{"compound": "Ca2Fe3SbP6O24", "space_group": "R3", "system": "(01-12) surface plane", "method": "r2SCAN+U", "remark": "may be polar", "γ_surf [J/m²]": 0.89}
{"compound": "ordered Ta0.5Nb0.5Co3", "space_group": "Fm-3m", "system": "(331) surface plane", "method": "r2SCAN", "γ_surf [J/m²]": 2.82}
{"compound": "ordered K0.5Na0.5SbSe2", "space_group": "P1", "system": "(-111) surface plane", "method": "r2SCAN+rVV10", "γ_surf [J/m²]": 0.24}
{"compound": "aluminium arsenate", "space_group": "I-4", "system": "(112) surface plane", "method": "r2SCAN", "γ_surf [J/m²]": 1.22}
{"compound": "Na2Sn2Br3Cl3", "space_group": "R3", "system": "(11-23) surface", "method": "r2SCAN+rVV10", "remark": "perhaps lowered by a distortion", "γ_surf [J/m²]": 0.21}
{"compound": "Mg3Zn(O2)4", "space_group": "R-3", "system": "(21-31) surface", "method": "r2SCAN", "γ_surf [J/m²]": 1.43}
{"compound": "zinc titanium nitride", "space_group": "I-42d", "system": "(102) surface plane", "method": "r2SCAN", "γ_surf [J/m²]": 1.91}
{"compound": "AlBe3N3", "space_group": "P63/mmc", "system": "(10-10) surface plane", "method": "r2SCAN", "γ_surf [J/m²]": 1.65}
{"compound": "LaSb", "space_group": "P-6m2", "system": "(20-21) surface", "method": "r2SCAN", "γ_surf [J/m²]": 0.76}
{"compound": "OsRe2", "space_group": "P63/mmc", "system": "(0001) surface plane", "method": "r2SCAN+rVV10", "γ_surf [J/m²]": 3.13}
{"compound": "Ta3CsO8", "space_group": "R-3m", "system": "(10-11) surface plane", "method": "r2SCAN", "remark": "perhaps lowered by a distortion", "γ_surf [J/m²]": 0.71}
{"compound": "Cd3SeS2", "space_group": "I4/mmm", "system": "(110) surface plane", "method": "r2SCAN+rVV10", "γ_surf [J/m²]": 0.48}
{"compound": "NbBiNa2O6", "space_group": "P21/c", "system": "(110) surface plane", "method": "r2SCAN", "remark": "may be polar", "γ_surf [J/m²]": 1.05}
{"compound": "orthorhombic GeS", "space_group": "Pnma", "system": "(100) surface", "method": "r2SCAN+rVV10", "γ_surf [J/m²]": 0.25}
{"compound": "VNbBaO6", "space_group": "Pmc21", "system": "(103) surface plane", "method": "r2SCAN+rVV10", "γ_surf [J/m²]": 0.87}
{"compound": "Tl3Au5S4", "space_group": "R-3m", "system": "(10-10) surface", "method": "r2SCAN", "remark": "perhaps lowered by a distortion", "γ_surf [J/m²]": 0.22}